First-principles data

CaMg14Hf (space group P4/mmm), neutral Mg vacancy (site 4 of 5), 32-atom cell
functional: DFT-PBEsol
density of states within about 0.4 eV of the Fermi energy: 0.607 states/eV per atom

Ta3W3C2N4 (space group P3m1), neutral Ta vacancy (site 1 of 3), 48-atom cell, from the pure elements
functional: DFT-HSE06
remark: doubtful: it includes the strain energy of another functional's geometry
E_form: 3.6 eV

YZrHCl (112̄0) (space group R3m), 7.0 Å thick film
functional: DFT-r2SCAN
remark: doubtful: it includes the strain energy of another functional's geometry
surface energy per unit area: 0.7 J/m^2

ZrTa₃Pt₂Ge₄ (space group Cm)
functional: DFT-PBEsol
transverse acoustic velocity v_T in polycrystalline form: 1.716 km/s
Debye temperature Θ_D from the average sound velocity: 226.8 K

Hf₅ZrC₃N₃ (space group P3m1), neutral Hᵢ defect, supercell size: 36 atoms
functional: DFT-PBEsol
density of states within about 0.4 eV of the Fermi energy: 0.214 states/eV per atom

ZrMoO₄ (1 1 0) (space group I4₁/amd), 7.0 Å thick film
functional: DFT-HSE06
remark: doubtful: two programs disagree under PBEsol
maximum spin magnetic moment on a single atom: 1.352 μB

HfTiV8Si6 (space group C2), neutral Si vacancy (10-fold site), 32-atom cell, from the pure elements
functional: r2SCAN+D3(BJ)-ATM
remark: doubtful: it includes the strain energy of another functional's geometry
E_form: 3.5 eV

MgCd₃Zn₂O₆ (space group R3), neutral V_Cd defect, relative to the pure elements, supercell of 24 atoms
functional: r2SCAN+D4
E_form: 5.5 eV

CdZn₃Se₂Te₂ (112̄0) (space group P3m1), 10.5 Å thick film
functional: DFT-HSE06
mean nearest-neighbour distance: 2.516 Å
slab thickness d between the centres of the outermost atoms: 9.592 Å
smallest interatomic separation: 2.380 Å

In₃AlAsSb₃ (space group C2), neutral Alᵢ defect, relative to the pure elements, supercell of 48 atoms
functional: r2SCAN+SOC
remark: doubtful: it includes the strain energy of another functional's geometry
E_form: 2.3 eV

BaNiGe (space group Pnma), Si_Ge defect, 1 out of 8
functional: DFT-r2SCAN
ΔE_sub: 0.1 eV

Zr₄TiPt (space group Amm2)
functional: MS-B86bl
remark: doubtful: it includes the strain energy of another functional's geometry
formation enthalpy: -0.3 eV atom⁻¹

Ti₂NbB₄ (space group Immm), neutral V_B defect (3-fold site), supercell size: 35 atoms
functional: HISS
density of states within about 0.4 eV of the Fermi energy: 0.225 states/eV per atom

La₄Pt₂Pd₂As₃P (space group Imm2)
functional: DFT-r2SCAN
formation enthalpy: -1.5 eV atom⁻¹

In₂B₃N₅ (space group Cm), neutral V_N defect (site 5 of 5), relative to the pure elements, supercell of 30 atoms
functional: DFT-PBEsol
E_form: 4.5 eV

RbTiSe₂ (space group C2/c)
functional: DFT-r2SCAN
remark: doubtful
conduction-band effective mass: 1.88 mₑ

alpha-tin selenide (space group Pnma), Cl_Se defect, 6.25% Cl-doped
functional: r2SCAN+rVV10
unit-cell parameter a: 11.79 Å
lattice constant b: 4.115 Å
length of lattice vector c: 4.426 Å
doped-site bond distance d_avg, averaged over the 3 nearest neighbours: 2.925 Å
volume change per atom: -1.650 %

InGa₃ScAlN₆ (space group R3), neutral V_N defect (next to 3 Ga and 1 Sc), supercell size: 24 atoms
functional: DFT (LDA)
calculated largest gap near E_F: 1.475 eV
calculated energy separation between the highest filled and lowest empty states: 0.000 eV

Hf₃S₃Se₂Te, neutral S_Se defect in a sheet, supercell size: 36 atoms
functional: DFT-PBEsol
calculated largest gap near E_F: 0.408 eV
calculated energy separation between the highest filled and lowest empty states: 0.408 eV

Ba₂IrMnO₆ (space group Fm3̄m)
functional: r2SCAN-L
remark: doubtful: the cells may be in different spin or electronic states, so their differences needn't come from the stated change
density of states within about 0.4 eV of the Fermi energy: 0.743 states/eV per atom
near-E_F spin polarization: 27.35 %

SrNiF₆ (112̄0) (space group R3̄m), 7.1 Å thick film
functional: DFT-HSE06
surface energy per unit area: 0.2 J/m^2

VNi₂Zn (1 1 0) (space group P4/mmm), 7.2 Å thick film
functional: DFT-r2SCAN
mean nearest-neighbour distance: 2.454 Å
slab thickness d between the centres of the outermost atoms: 5.792 Å
smallest interatomic separation: 2.423 Å

Cd4SnGe3As8 (space group I-4m2)
functional: PET-OMAD-S (machine-learned potential)
volume: 26 Å3/atom

Ir₄Pt₅ (1 0 0) (space group I4/mmm), 8.2 Å thick film
functional: DFT-r2SCAN
work function φ: 5.2 eV